Calculated properties

reaction Al(CH3)Br* → Al(CH3)* + Br* on Al-terminated D023-ZrAl3(110)
functional: rev-vdW-DF2
remark: this method puts whole depositions too far uphill
reaction energy (each species adsorbed separately): -0.09 eV

gaseous AlMe2(GeH3), name: (germyl)dimethylaluminium
functional: binary-encounter-Bethe (BEB) theory on G0W0 levels//ωB97X-D3(BJ)
remark: not checked against measurements
electron-impact ionization rate coefficient (Maxwellian electrons, kT = 2 eV): 5e-16 m³/s
electron-impact ionization rate coefficient (Maxwellian electrons, kT = 3 eV): 4e-15 m³/s
electron-impact ionization rate coefficient (Maxwellian electrons, kT = 5 eV): 2.5e-14 m³/s
electron-impact ionization rate coefficient (Maxwellian electrons, kT = 10 eV): 1.2e-13 m³/s

α-phase AlF3(11-20), reaction Al* + F* + HCOOH(g) → Al(HCOO)* + HF(g) at a top Al atom (originally bonded to 5 F), 1.39 nm² surface cell
functional: ωB97M-V//r2SCAN+rVV10
remark: not checked against measurements
reaction energy of the ligand's uptake: -0.93 eV

amorphous InGaZnO4 with 6.9 OH/nm², band of the antisymmetric Sn-C stretch of CH3 bonded to Sn (2 modes per cell) at the reacting site before the step O-SnMe3* + H2O → O-SnMe2(OH)* + CH4 (earlier: SnMe4 binds at O-H and loses Me as CH4), cell area 1.2 nm²
functional: r2SCAN+rVV10
remark: such values missed their lab check in r2SCAN+rVV10; one small patch, and a learned potential made the glass
harmonic wavenumber (intensity-weighted mean): 539 cm-1
harmonic wavenumber with D in place of H: 491 cm-1